{"compound": "Si (silicon)", "system": "Au–Mn defect pair (Au_Si–Mn_i), charge 0, spin 2, about Cs symmetry, nucleus: Mn with 9 Si at 2.50 to 2.77 Å and 1 Au at 2.54 Å, part of the defect and with the most spin", "method": "r2SCAN on HSE06 geometries", "remark": "not checked against measurements; sensitive to the k-mesh", "quadrupole coupling eQVzz/h of ⁵⁵Mn [MHz]": -32.9}